Computed values

Formula & Symmetry & Case & Method & Theoretical band gap [eV] & experiment \\
\hline
ordered AlP$_{0.75}$As$_{0.25}$ & I-42m, #121 & -1.2% strain applied along the [001] axis & HLE16 & 2.59 & - \\
Cd2Sn2PAs3 & C2 & - & HSE & 0.51 & - \\
In$_2$Al$_2$PAsSb$_2$ & Cm, #8 & -1% strain applied along the [100] axis & PBEsol+D3(BJ) & 0.00 & - \\
H$_5$NCl$_2$ & Imm2, #44 & - & DD-PBE0 & 9.04 & - \\
GaIrMgSr & R3m, #160 & constrained to the SrMgNiGa lattice & HSE & 0.00 & - \\
SnS2 & R-3m & - & rVV10 & 0.72 & SnS2 (2H): band gap = 2.18 eV \\
AuNb$_4$ & Fmmm, #69 & - & MS-PBEl & 0.00 & - \\
Al$_3$Rh & Pm-3n, #223 & - & LAK & 0.00 & - \\
ordered Sr$_{0.5}$Ca$_{0.5}$I$_2$ & P2/m, #10 & (100) in-plane biaxial strain of +2%, no out-of-plane cell relaxation & r2SCAN+D3(BJ) & 4.05 & - \\
Heusler Co$_2$FeGe & Fm-3m, #225 & +1.6% strain along the [111] axis, no transverse cell relaxation & LDA & 0.00 & - \\
cubic cadmium(II) sulfide & F-43m, #216 & +2.4% strain along the [111] axis, no transverse cell relaxation & LDA & 0.86 & unstrained CdS (β, zincblende, F-43m): band gap = 2.5 eV \\
Pb$_3$BaSe$_4$ & Cmmm, #65 & - & MN15 & 2.52 & - \\